Computed values

HSE06 hybrid DFT gives Ge substituting for O (site 3 of 3) in CaV2O6 (C2/m) (1 in 18) a theoretical gap between filled and empty levels of 2.643 eV and a net spin moment of the cell of 4 μB.
DFT (PBEsol) predicts that Sr replacing Cd (SrCd) in Cu<sub>2</sub>CdGeTe<sub>4</sub> (#121) (1 out of 4) has a theoretical gap between filled and empty levels of 0.000 eV.
TM gives Sn replacing In (SnIn) in InAl<sub>4</sub>BAs<sub>6</sub> (#156) (1 out of 4) a theoretical gap between filled and empty levels of 0.000 eV.
DFT (PBEsol) predicts that Sb substituting for Te (site 3 of 4) in CdHg2Te3 (Pmm2) (8.33% Sb) has a theoretical gap between filled and empty levels of 0.000 eV.
HSE06 hybrid DFT gives a neutral vacancy on the Br sublattice (VBr) (5-fold site) in RbCu<sub>2</sub>Br<sub>3</sub> (#63) (periodic cell with 24 atoms) a theoretical gap between filled and empty levels of 0.925 eV, a net spin moment of the cell of 1 μB and a largest spin moment on one atom of 0.123 μB.
r²SCAN-L predicts that Pt replacing As (PtAs) in NbAs (niobium arsenide) (#109) (1 out of 18) has a theoretical gap between filled and empty levels of 0.000 eV.
DFT (PBEsol) gives As replacing Se (AsSe) in Bi<sub>2</sub>S<sub>2</sub>Se (#71) (x_As = 11.1%) a theoretical gap between filled and empty levels of 0.171 eV.
DFT (PBEsol) gives Cl replacing Te (ClTe) (next to 4 Hg) in ordered Hg<sub>0.5</sub>Zn<sub>0.5</sub>S<sub>0.5</sub>Te<sub>0.5</sub> (#115) (1 out of 8) a theoretical gap between filled and empty levels of 0.000 eV and a theoretical widest gap near the Fermi level of 0.204 eV.
HSE06 hybrid DFT predicts that Ag<sub>2</sub>CdGeTe<sub>4</sub> (#82) has a theoretical gap between filled and empty levels of 0.794 eV.
GW (G₀W₀@r²SCAN) predicts that Rb replacing Ba (RbBa) (site 2 of 2) in BaTiO<sub>3</sub> (barium titanate) (#20) (1 out of 6) has a theoretical gap between filled and empty levels of 1.879 eV.
GFN1-xTB (tight binding) gives a neutral H interstitial in WMo3Se7Te (Pm) (24-atom cell) (remark: doubtful: it relaxed to a cell whose proportions differ from the given one's by over 8%) a theoretical gap between filled and empty levels of 0.000 eV.
MS1 gives Nb replacing Hg (NbHg) in cinnabar-type mercury selenide (1 out of 12) (remark: doubtful: the moment doesn't fit the electron count, so bands are partly filled on this k-mesh) a theoretical gap between filled and empty levels of 0.000 eV.
DFT (PBEsol) predicts that a neutral vacancy on the Ge sublattice (VGe) (next to 1 Si and 3 Sn) in Si<sub>3</sub>Ge<sub>2</sub>Sn (#6) (periodic cell with 24 atoms) has a theoretical gap between filled and empty levels of 0.000 eV.
DFT (PBEsol) predicts that Ga<sub>7</sub>NAs<sub>6</sub> (#119) has a theoretical gap between filled and empty levels of 0.089 eV.
HSE06 hybrid DFT predicts that B substituting for N (site 1 of 6) in HfTi7Al2N6 (P3m1) (5.56% B) has a theoretical gap between filled and empty levels of 0.000 eV.
LAK gives PbCdSn<sub>2</sub>Te<sub>4</sub> (#10) a theoretical gap between filled and empty levels of 0.000 eV.
DFT (PBEsol) gives P substituting for Sn in antiperovskite Ba3SnO (Pm-3m) (1 in 7) a theoretical gap between filled and empty levels of 0.000 eV.
DD-PBE0 predicts that As replacing Al (AsAl) in gadolinium aluminate perovskite (1 out of 8) has a theoretical gap between filled and empty levels of 5.136 eV, a net spin moment of the cell of 56 μB and a largest spin moment on one atom of 6.930 μB.
rVV10 predicts that a neutral Ga-on-Se antisite defect (GaSe) (site 2 of 3) in In<sub>4</sub>Ga<sub>2</sub>Te<sub>3</sub>Se<sub>3</sub> (#156) (periodic cell with 36 atoms) (remark: doubtful: the moment doesn't fit the electron count, so bands are partly filled on this k-mesh) has a theoretical gap between filled and empty levels of 0.000 eV.
DFT (PBEsol) gives Cl substituting for O in ScAl2CNO (R-3m) (1 in 8) a theoretical gap between filled and empty levels of 0.000 eV.
DFT (PBEsol) predicts that a neutral vacancy on the N sublattice (VN) (next to 4 Nb and 2 Ta) in ordered Ta<sub>0.25</sub>Nb<sub>0.75</sub>N (#38) (periodic cell with 24 atoms) has a theoretical gap between filled and empty levels of 0.000 eV.
HSE06 hybrid DFT predicts that Pt replacing Ag (PtAg) (next to 3 Te) in ordered RbAgSe<sub>0.5</sub>Te<sub>0.5</sub> (#187) (1 out of 8) has a theoretical gap between filled and empty levels of 0.000 eV.
r2SCAN meta-GGA predicts that Pb replacing In (PbIn) (site 3 of 3) in In<sub>3</sub>As<sub>2</sub>Sb (#36) (x_Pb = 8.33%) has a theoretical gap between filled and empty levels of 0.000 eV.
SOGGA predicts that Mg<sub>3</sub>Nb<sub>6</sub>O<sub>11</sub> (#164) has a theoretical gap between filled and empty levels of 0.143 eV.
HSE06 hybrid DFT predicts that a neutral vacancy on the In sublattice (VIn) (next to 4 P) in In<sub>2</sub>NP (#25) (periodic cell with 24 atoms) has a theoretical gap between filled and empty levels of 0.000 eV.
HSE06 hybrid DFT predicts that a neutral S-on-Cu antisite in Tl2Cu2ZrS4 (C2/m) (27-atom cell) has a theoretical gap between filled and empty levels of 0.000 eV.
rev-vdW-DF2 predicts that Sb substituting for Te (site 1 of 2) in PbSn5Te6 (C2/m) (1 in 18) has a theoretical gap between filled and empty levels of 0.000 eV.
RS-DDH gives Hf replacing Ta (HfTa) in InTaO<sub>4</sub> (indium tantalate) (#12) (1 out of 6) a theoretical gap between filled and empty levels of 3.036 eV, a net spin moment of the cell of 1 μB and a largest spin moment on one atom of 0.837 μB.
HSE06+D3(BJ) gives Al replacing Ti (AlTi) in TiSnS<sub>4</sub> (#164) (x_Al = 25%) (remark: doubtful: the cell isn't fully relaxed) a theoretical gap between filled and empty levels of 0.000 eV.
DD-r²SCANH gives a neutral vacancy on the Br sublattice (VBr) in TaOCl<sub>2</sub>Br (#12) (periodic cell with 30 atoms) a theoretical gap between filled and empty levels of 2.433 eV, a net spin moment of the cell of 1 μB and a largest spin moment on one atom of 0.218 μB.
r2SCAN meta-GGA gives Sn replacing As (SnAs) in Ga<sub>4</sub>As<sub>3</sub>Bi (#215) (1 out of 12) a theoretical gap between filled and empty levels of 0.000 eV.
HSE06 hybrid DFT gives Sn replacing As (SnAs) (site 3 of 6) in In<sub>2</sub>GaAs<sub>3</sub> (#6) (1 out of 12) a theoretical gap between filled and empty levels of 0.000 eV.